Calculated properties

| crystal | space group | system | theory | remark | calculated smallest direct gap [eV] | measured |
|---|---|---|---|---|---|---|
| rhombohedral NaInO$_2$ | #166 | under uniaxial strain of +0.5% in the [0001] direction | PBE0@PBE | - | 4.258 | unstrained NaInO2 (R-3m): band gap 3.9 eV (powder) |
| rock-salt LiI | - | +2% [001] uniaxial strain, lateral dimensions fixed | PBE0 | - | 6.004 | unstrained LiI (Fm-3m): band gap 6.0 eV |
| zinc-blende SiGe | F-43m | -1.5% biaxial strain in the (001) plane, other dimensions held | GW (G0W0 from PBE) | - | 2.874 | - |
| tetragonal GaAl$_2$P$_2$Sb | #119 | - | HSE06@PBE | - | 1.736 | - |
| marcasite FeS$_2$ | - | - | HSE06 | - | 2.740 | - |
| antifluorite Na$_2$S | - | under biaxial strain of +1% in the (001) plane | GW (G0W0 from PBEsol) | - | 4.152 | - |
| tetragonal BeZnS$_2$ | #115 | -3.6% [001] uniaxial strain, lateral dimensions fixed | PBE | - | 3.137 | - |
| zinc-blende AlP | #216 | under an applied pressure of 1.5 GPa | r2SCAN | - | 3.909 | AlP (zincblende, F-43m) at ambient pressure: smallest direct gap 3.62 eV (300 K, excitonic gap, photoluminescence) |
| hexagonal MoSi$_2$ | #181 | using the CrSi$_2$ cell parameters | r2SCAN | doubtful: the gap is so narrow that the bands may be crossed or inverted | 0.822 | - |
| LiInO2 | I41/amd | - | PBEsol | - | 2.538 | - |
| Cs$_2$AgSbCl$_6$ double perovskite | - | under biaxial strain of +1.2% in the (111) plane | GLLB-SC | - | 3.335 | - |
| Ca2Si | Fm-3m | - | PBEsol | - | 0.469 | Ca2Si (Pnma): band gap 0.9 eV (298 K, from conductivity slope or optical absorption edge, not stated which) |
| rock-salt SrSe | #225 | under an applied pressure of 2 GPa | GW (G0W0 from PBE) | - | 4.004 | SrSe (NaCl type, Fm-3m) at ambient pressure: smallest direct gap 4.47 eV (single crystal, 2 K, direct gap at X point) |
| cubic SrF$_2$ | - | - | HSE06@PBE | - | 9.174 | - |
| orthorhombic SiS$_2$ | - | under uniaxial strain of +3.6% in the [100] direction | HSEsol | - | 4.040 | - |
| antifluorite Li$_2$S | - | under biaxial strain of +2.4% in the (111) plane, other dimensions fixed | GW (G0W0 from PBE) | - | 5.759 | - |